* Cs2TaBr6 in Fm-3m, (110)-oriented surface, 11.3 Å film: r2SCAN+SOC computed band gap 0.00 eV
* Sc5GeSe5 in C2/m: HSE03 computed band gap 0.00 eV
* Ca2HgI4 in R-3m: HSE computed band gap 3.91 eV
* PbB2O3F2 in P31m: TASK computed band gap 7.39 eV